With LAK on r2SCAN geometries, we obtain for an In atom (bonded to 6 O; 3.33 Å from the defect) at an O vacancy with one H 3.5 Å away (charge -1; as H on metal; the missing O was bonded to 1 Ga and 3 Zn; the metals nearest to the vacant site are Zn at 1.5 Å, Ga at 1.7 Å, Zn at 2.0 Å, In at 3.3 Å and Ga at 3.5 Å) in amorphous In-Ga-Zn oxide (In:Ga:Zn = 3:2:1) (remark: such values missed their lab check, which had only other elements; a learned potential made the glass; metals trap two of the electrons, and in HSE06 such forms are almost never as stable as charge +1) a C_Q(¹¹⁵In) of 206 MHz.
With DFT (r2SCAN), we obtain for an In atom (with a share of the trapped electrons; neighbours O at 2.18, 2.29, 2.35 and 2.51 Å; nearest metal Zn at 2.63 Å; 2.6 Å from the defect) at interstitial H (charge -1; as a hydroxyl; nearest metals Zn at 2.5 Å, In at 2.5 Å, Zn at 2.5 Å, In at 2.6 Å and Zn at 2.6 Å) in a-InGaZnO4 model prepared by cooling at 3 K/ps (remark: such values missed their lab check, which had only other elements; a learned potential made the glass; it may ionize in a larger cell; metals trap two of the electrons, and in HSE06 such forms are almost never as stable as charge +1; includes a lasting rearrangement of the glass) a C_Q(¹¹⁵In) of -353 MHz and an electric-field-gradient (EFG) asymmetry η of 0.54.
With DFT (r2SCAN), we obtain for an In atom (bonded to 6 O; 2.69 Å from the defect) at an O vacancy with one H 4.1 Å away (charge +1; as H on metal; the missing O was bonded to 4 In; the metals nearest to the vacant site are In at 2.2 Å, In at 2.3 Å, In at 2.5 Å, In at 2.7 Å and Zn at 2.9 Å) in amorphous ternary oxide containing indium and zinc in a mole ratio of 5 to 1 (remark: such values missed their lab check, which had only other elements; a learned potential made the glass; the sign means little, as η is near 1) a C_Q(¹¹⁵In) of 120 MHz and an electric-field-gradient (EFG) asymmetry η of 0.97.
With DFT (r2SCAN), we obtain for an In atom (bonded to 5 O at 2.09 to 2.19 Å) in amorphous In-Ga-Zn oxide (In:Ga:Zn = 2:1:3) (defect-free, quenched sample 5) (remark: such values missed their lab check, which had only other elements; a learned potential made the glass) a C_Q(¹¹⁵In) of 288 MHz and an electric-field-gradient (EFG) asymmetry η of 0.33.
With LAK on r2SCAN geometries, we obtain for an In atom (with a share of the trapped electrons; neighbours O at 2.17, 2.17, 2.25 and 2.33 Å; nearest metal In at 2.91 Å; 2.66 Å from the defect) at an O vacancy holding one H (charge -1; as H on metal; the missing O was bonded to 3 In and 1 Ga; nearest metals In at 1.9 Å, In at 2.0 Å, Ga at 2.1 Å, In at 2.7 Å and Ga at 3.7 Å) in amorphous ternary oxide containing indium and gallium in a mole ratio of 3 to 1 (remark: such values missed their lab check, which had only other elements; a learned potential made the glass; it may ionize in a larger cell; metals trap two of the electrons, and in HSE06 such forms are almost never as stable as charge +1) a C_Q(¹¹⁵In) of -204 MHz and an electric-field-gradient (EFG) asymmetry η of 0.18.
With DFT (r2SCAN), we obtain for an In atom (bonded to 5 O; 3.84 Å from the defect) at interstitial H (charge +1; as a hydroxyl; nearest metals In at 2.3 Å, Ga at 2.4 Å, Ga at 2.7 Å, In at 3.0 Å and In at 3.2 Å) in amorphous ternary oxide containing indium and gallium in a mole ratio of 2 to 1 (remark: such values missed their lab check, which had only other elements; a learned potential made the glass) a C_Q(¹¹⁵In) of 267 MHz and an electric-field-gradient (EFG) asymmetry η of 0.37.
Calculations on an In atom (bonded to 6 O at 2.16 to 2.34 Å) in amorphous In-Ga-Zn oxide (In:Ga:Zn = 2:3:1) (defect-free, quenched sample 3) with DFT (r2SCAN) (remark: such values missed their lab check, which had only other elements; a learned potential made the glass) yield a C_Q(¹¹⁵In) of 99 MHz and an electric-field-gradient (EFG) asymmetry η of 0.47.
With HSE06 on r2SCAN geometries, we obtain for an In atom (with a share of the trapped electrons; neighbours O at 2.08, 2.09 and 2.15 Å; nearest metal In at 2.66 Å; 3.97 Å from the defect) at interstitial H (charge -1; as a hydroxyl; nearest metals Zn at 2.4 Å, Zn at 2.5 Å, In at 2.9 Å, Zn at 3.0 Å and In at 3.1 Å) in amorphous ternary oxide containing indium and zinc in a mole ratio of 1 to 2 (remark: such values missed their lab check, which had only other elements; a learned potential made the glass; it may ionize in a larger cell; metals trap two of the electrons, and in HSE06 such forms are almost never as stable as charge +1; includes a lasting rearrangement of the glass) a C_Q(¹¹⁵In) of -280 MHz and an electric-field-gradient (EFG) asymmetry η of 0.65.
Calculations on an In atom (with a share of the trapped electrons; neighbours O at 2.16, 2.18, 2.19 and 2.27 Å; nearest metal In at 2.83 Å; 2.3 Å from the defect) at an O vacancy holding one H (charge -1; as H on metal; the missing O was bonded to 3 In and 1 Zn; nearest metals In at 1.9 Å, Zn at 2.2 Å, In at 2.3 Å, In at 2.5 Å and Ga at 3.2 Å) in amorphous oxide with a metal composition of In:Ga:Zn = 4:1:1 with DFT (r2SCAN) (remark: such values missed their lab check, which had only other elements; a learned potential made the glass; it may ionize in a larger cell; metals trap two of the electrons, and in HSE06 such forms are almost never as stable as charge +1) yield a C_Q(¹¹⁵In) of -256 MHz and an electric-field-gradient (EFG) asymmetry η of 0.79.
Calculations on an In atom (bonded to 5 O at 2.08 to 2.57 Å) in amorphous oxide with a metal composition of In:Ga:Zn = 2:1:2 (defect-free, quenched sample 6) with DFT (r2SCAN) (remark: such values missed their lab check, which had only other elements; a learned potential made the glass; the sign means little, as η is near 1) yield a C_Q(¹¹⁵In) of 249 MHz and an electric-field-gradient (EFG) asymmetry η of 0.99.
With HSE06 on r2SCAN geometries, we obtain for an In atom (bonded to 6 O; 3.72 Å from the defect) at an O vacancy holding one H (charge -1; as H on metal; the missing O was bonded to 1 In and 3 Zn; nearest metals Zn at 1.7 Å, In at 1.8 Å, Zn at 2.2 Å, Zn at 2.5 Å and Zn at 3.5 Å) in amorphous oxide with a metal composition of In:Ga:Zn = 1:1:2 (remark: such values missed their lab check, which had only other elements; a learned potential made the glass; it may ionize in a larger cell; metals trap two of the electrons, and in HSE06 such forms are almost never as stable as charge +1) a C_Q(¹¹⁵In) of -343 MHz.
With HSE06 on r2SCAN geometries, we obtain for an In atom (bonded to 6 O; 3.84 Å from the defect) at an O vacancy holding one H (charge -1; as H on metal; the missing O was bonded to 2 In and 1 Ga; nearest metals Ga at 1.9 Å, In at 2.3 Å, In at 2.5 Å, In at 3.6 Å and Ga at 3.7 Å) in amorphous ternary oxide containing indium and gallium in a mole ratio of 1 to 1 (remark: such values missed their lab check, which had only other elements; a learned potential made the glass; it may ionize in a larger cell; metals trap two of the electrons, and in HSE06 such forms are almost never as stable as charge +1) a C_Q(¹¹⁵In) of -257 MHz.
With DFT (r2SCAN), we obtain for an In atom (bonded to 5 O at 2.04 to 2.55 Å) in amorphous oxide with a metal composition of In:Ga:Zn = 10:1:1 (defect-free, quenched sample 7) (remark: such values missed their lab check, which had only other elements; a learned potential made the glass) a C_Q(¹¹⁵In) of 304 MHz and an electric-field-gradient (EFG) asymmetry η of 0.51.
Calculations on an In atom (bonded to 6 O; to 5 O without the defect; 2.68 Å from the defect) (the lower in coupling of 2 such) at interstitial H (charge -1; as a hydroxyl; nearest metals Zn at 2.6 Å, Zn at 2.6 Å, In at 2.7 Å, In at 2.7 Å and Zn at 3.0 Å) in amorphous ternary oxide containing indium and zinc in a mole ratio of 1 to 1 with DFT (r2SCAN) (remark: such values missed their lab check, which had only other elements; a learned potential made the glass; it may ionize in a larger cell; metals trap two of the electrons, and in HSE06 such forms are almost never as stable as charge +1; includes a lasting rearrangement of the glass) yield a C_Q(¹¹⁵In) of -171 MHz and an electric-field-gradient (EFG) asymmetry η of 0.20.
Calculations on an In atom (bonded to 6 O; 2.88 Å from the defect) at interstitial H (charge +1; as a hydroxyl; nearest metals Zn at 2.4 Å, In at 2.6 Å, Zn at 2.8 Å, In at 2.9 Å and In at 2.9 Å) in amorphous ternary oxide containing indium and zinc in a mole ratio of 2 to 1 with LAK on r2SCAN geometries (remark: such values missed their lab check, which had only other elements; a learned potential made the glass) yield a C_Q(¹¹⁵In) of 313 MHz.
With HSE06 on r2SCAN geometries, we obtain for an In atom (bonded to 6 O; 3.54 Å from the defect) at an O vacancy (charge 0; the missing O was bonded to 4 In; nearest metals In at 1.8 Å, In at 1.9 Å, In at 2.2 Å, In at 2.9 Å and In at 3.5 Å) in amorphous In2O3 (remark: such values missed their lab check, which had only other elements; a learned potential made the glass; it may ionize in a larger cell) a C_Q(¹¹⁵In) of 294 MHz.
With DFT (r2SCAN), we obtain for an In atom (neighbours O at 2.08, 2.16, 2.20, 2.34 and 2.43 Å; H at 1.84 Å; nearest metal Ga at 3.19 Å; 1.84 Å from the defect) at an O vacancy holding one H (charge -1; as H on metal; the missing O was bonded to 1 In, 2 Ga and 1 Zn; nearest metals Zn at 2.1 Å, In at 2.2 Å, Ga at 2.2 Å, Ga at 2.8 Å and Zn at 3.1 Å) in amorphous oxide with a metal composition of In:Ga:Zn = 1:4:1 (remark: such values missed their lab check, which had only other elements; a learned potential made the glass; it may ionize in a larger cell; metals trap two of the electrons, and in HSE06 such forms are almost never as stable as charge +1) a C_Q(¹¹⁵In) of 339 MHz and an electric-field-gradient (EFG) asymmetry η of 0.27.
With HSE06 on r2SCAN geometries, we obtain for an In atom (bonded to 6 O; 2.90 Å from the defect) at interstitial H (charge +1; as a hydroxyl; nearest metals Ga at 2.6 Å, In at 2.7 Å, In at 2.8 Å, In at 2.9 Å and Zn at 3.3 Å) in amorphous oxide with a metal composition of In:Ga:Zn = 5:1:6 (remark: such values missed their lab check, which had only other elements; a learned potential made the glass) a C_Q(¹¹⁵In) of -316 MHz.
Calculations on an In atom (bonded to 5 O; 3.65 Å from the defect) at interstitial H (charge -1; as H on metal; nearest metals In at 1.8 Å, Zn at 2.5 Å, Zn at 2.6 Å, Zn at 2.7 Å and Zn at 3.2 Å) in amorphous ternary oxide containing indium and zinc in a mole ratio of 1 to 3 with DFT (r2SCAN) (remark: such values missed their lab check, which had only other elements; a learned potential made the glass; usually not the lowest form at this charge) yield a C_Q(¹¹⁵In) of -133 MHz and an electric-field-gradient (EFG) asymmetry η of 0.52.
With DFT (r2SCAN), we obtain for an In atom (bonded to 6 O at 2.11 to 2.32 Å) in amorphous In-Ga-Zn oxide (In:Ga:Zn = 1:3:6) (defect-free, quenched sample 6) (remark: such values missed their lab check, which had only other elements; a learned potential made the glass; the sign means little, as η is near 1) a C_Q(¹¹⁵In) of -161 MHz and an electric-field-gradient (EFG) asymmetry η of 0.96.
With DFT (r2SCAN), we obtain for an In atom (bonded to 5 O; 3.85 Å from the defect) at interstitial H (charge -1; as a hydroxyl; nearest metals Ga at 2.5 Å, Ga at 2.6 Å, In at 2.7 Å, In at 3.2 Å and Ga at 3.2 Å) in amorphous ternary oxide containing indium and gallium in a mole ratio of 1 to 2 (remark: such values missed their lab check, which had only other elements; a learned potential made the glass; metals trap two of the electrons, and in HSE06 such forms are almost never as stable as charge +1; the sign means little, as η is near 1) a C_Q(¹¹⁵In) of -106 MHz and an electric-field-gradient (EFG) asymmetry η of 0.96.
Calculations on an In atom (bonded to 6 O at 2.09 to 2.44 Å) in amorphous ternary oxide containing indium and zinc in a mole ratio of 1 to 5 (defect-free, quenched sample 6) with DFT (r2SCAN) (remark: such values missed their lab check, which had only other elements; a learned potential made the glass) yield a C_Q(¹¹⁵In) of 156 MHz and an electric-field-gradient (EFG) asymmetry η of 0.84.